{"compound": "O₂Ti(B)", "system": "(100) surface plane, film 11.7 angstroms in thickness", "method": "PBE", "electron affinity (EA) [eV]": 4.72, "experimental value": "TiO2 (phase not stated): electron affinity 4.1 eV"}
{"compound": "(001)-oriented rock salt CdO surface", "system": "film 4.7 angstroms in thickness", "method": "LDA", "remark": "doubtful", "E_vac − EF [eV]": 5.33}
{"compound": "Si", "space_group": "R-3m", "system": "P substituting for Si, under -2% of biaxial strain in the (111) plane, 6.25% P", "method": "PBEsol", "cell parameter a [Å]": 3.766, "lattice parameter c [Å]": 9.483, "mean dopant–neighbour distance over the 4 closest atoms [Å]": 2.341, "ΔV_atom/V_atom [%]": -0.235}
{"compound": "trigonal Ge₂PbSi", "space_group": "P3m1", "system": "Si(Ge)⁰ defect (next to 3 Ge and 1 Pb), relative to the pure elements, supercell of 32 atoms", "method": "PBE", "remark": "doubtful: it includes the strain energy of another functional's geometry", "formation energy [eV]": 0.17}
{"compound": "rhombohedral MgSe₂Zn", "space_group": "R3̄m", "system": "Al(Zn) defect, 1/7 substitution", "method": "PBE", "computed largest spacing between adjacent energy levels near the Fermi level [eV]": 0.339, "computed HOMO-LUMO gap [eV]": 0.000}
{"compound": "(112̄0)-oriented rhombohedral Se₂SnSr surface", "space_group": "R3̄m", "system": "film 8.8 angstroms in thickness", "method": "PBEsol", "electron affinity (EA) [eV]": 2.61}
{"compound": "(010)-oriented monoclinic O₃PbS surface", "space_group": "P2₁/m", "system": "film 10.6 angstroms in thickness", "method": "HSE06@PBE", "electron affinity (EA) [eV]": 2.68}
{"compound": "monoclinic Mo₂SSe₇W₂", "space_group": "Cm", "system": "Liᵢ⁰ defect, relative to the pure elements, supercell of 24 atoms", "method": "rev-vdW-DF2", "remark": "doubtful: it includes the strain energy of another functional's geometry", "formation energy [eV]": -0.22}
{"compound": "Na2Be2O3", "space_group": "P21/c", "system": "(001) surface, 12.3 Å film", "method": "PBEsol+D3(BJ)", "IP [eV]": 4.65}
{"compound": "(100)-oriented tetragonal BiSr₂ surface", "space_group": "I4/mmm", "system": "film 5.0 angstroms in thickness", "method": "PBEsol", "surface energy per unit area [J/m^2]": 0.43}
{"compound": "strontiofluorite (F₂Sr)", "method": "PET-MAD-S 1.6 (machine-learned potential)", "E_f [eV/atom]": -4.28, "experimental value": "formation enthalpy -1216.3 kJ/mol, or -4.202 eV/atom (298 K)"}
{"compound": "trigonal CMo₃N₃Nb", "space_group": "P3m1", "system": "Se(N) defect (site 2 of 3), 1/12 substitution", "method": "PBEsol", "cell parameter a [Å]": 2.918, "lattice parameter c [Å]": 11.50, "mean dopant–neighbour distance over the 6 closest atoms [Å]": 2.391, "ΔV_atom/V_atom [%]": 4.244}
{"compound": "monoclinic Cl₄Zr", "space_group": "P2/c", "method": "PET-MAD-S 1.6+D3(BJ) (machine-learned potential)", "E_f [eV/atom]": -2.16, "experimental value": "formation enthalpy -980.52 kJ/mol (polycrystal, 298.15 K, chlorination calorimetry)"}
{"compound": "rhombohedral As₂Ga₅In₂P₅", "space_group": "R3m", "method": "GFN1-xTB (tight binding)", "G_Hill [GPa]": 33.06, "VRH-averaged elastic modulus E [GPa]": 85.39, "C11 [GPa]": 115.3, "C12 [GPa]": 45.79, "C13 [GPa]": 40.16, "C33 [GPa]": 131.5}
{"compound": "GeSiO4", "space_group": "Cmmm", "method": "PBE+D3(BJ)", "remark": "doubtful: it includes the strain energy of another functional's geometry", "E_f [eV/atom]": -2.19}
{"compound": "tetragonal Ge₃PdPt₃Si", "space_group": "I4mm", "method": "PET-OMAD-S (machine-learned potential)", "Debye temperature from elastic constants [K]": 259.7}
{"compound": "tetragonal CN₄Nb₃Ta₂", "space_group": "I4/mmm", "method": "r2SCAN", "remark": "doubtful: the k-mesh, or the interpolation on it, may be too coarse", "density of electronic states g(E) within roughly 0.2 eV on either side of the Fermi level [states/eV per atom]": 0.392}
{"compound": "cristobalite-type BO₄P", "system": "Va(B)⁰ defect, relative to the pure elements, supercell of 30 atoms", "method": "PBE", "formation energy [eV]": 11.17}
{"compound": "InGa3Te4", "space_group": "P3m1", "method": "r2SCAN+D3(BJ)", "cell parameter a [Å]": 4.128, "lattice parameter c [Å]": 34.36}
{"compound": "rhombohedral InSbTe₃", "space_group": "R3m", "method": "MACE-MPA-0 (machine-learned potential)", "remark": "doubtful: it includes the strain energy of another functional's geometry", "E_f [eV/atom]": -0.21}
{"compound": "tetragonal Cr₂Si₂Th", "space_group": "I4/mmm", "method": "PBEsol", "cell parameter a [Å]": 4.027, "lattice parameter c [Å]": 10.35, "experimental value": "a = 4.043, c = 10.577 Å (Cr2Si2Th type, X-ray diffraction)"}
{"compound": "orthorhombic MgO₄Sn₃", "space_group": "Pmm2", "method": "rev-vdW-DF2", "directional harmonic mean hole mass ⟨1/mh*⟩⁻¹ [m0]": 0.734}
{"compound": "(010)-oriented monoclinic CoFe₂Ni surface", "space_group": "Cm", "system": "film 6.3 angstroms in thickness", "method": "LDA", "E_vac − EF [eV]": 4.26}
{"compound": "Ti", "system": "slab model of the (001) surface, thickness ≈ 12 Å, Sb substituted for the outermost Ti", "method": "PBEsol", "E_vac − EF [eV]": 4.22}
{"compound": "In2GaAlS6", "space_group": "R3", "method": "PBEsol", "cell parameter a [Å]": 6.310, "lattice parameter c [Å]": 17.12}
{"compound": "KCoMnAs2", "space_group": "I-4m2", "method": "PET-OMat-S (machine-learned potential)", "wavenumber of the lowest-lying optical phonon at the Brillouin zone centre (negative if imaginary) [1/cm]": 98.56}
{"compound": "monoclinic O₂Si", "space_group": "C2", "system": "Va(Si)⁰ defect (site 2 of 3), O-rich limit, 24-atom supercell", "method": "r2SCAN", "remark": "doubtful: it includes the strain energy of another functional's geometry", "formation energy [eV]": 7.56}
{"compound": "(110)-oriented rock salt PSc surface", "space_group": "Fm3̄m", "system": "film 5.6 angstroms in thickness", "method": "PBEsol", "computed energy gap [eV]": 0.00, "experimental value": "bulk PSc (Fm-3m): band gap 1.1 eV"}
{"compound": "rhombohedral GeHfMg₂O₆", "space_group": "R3", "system": "Bi(Hf) defect, 1/4 substitution", "method": "PBEsol", "cell spin magnetic moment [Bohr magnetons]": 1, "largest single-site spin moment (m_max) [Bohr magnetons]": 0.170}
{"compound": "bcc Nb", "system": "Pb(Nb) defect, 1/32 substitution", "method": "rev-vdW-DF2", "density of electronic states g(E) within roughly 0.4 eV on either side of the Fermi level [states/eV per atom]": 1.269}
{"compound": "trigonal Ga₄S₂SeTe", "space_group": "P3m1", "system": "Te(Ga)⁰ defect (site 4 of 4), relative to the pure elements, supercell of 32 atoms", "method": "PBE+D3", "remark": "doubtful: it includes the strain energy of another functional's geometry", "formation energy [eV]": 3.08}
{"compound": "monoclinic In₃N₈Sc₃Y₂", "space_group": "Pm", "method": "mBJ", "remark": "doubtful", "directional harmonic mean hole mass ⟨1/mh*⟩⁻¹ [m0]": 0.606}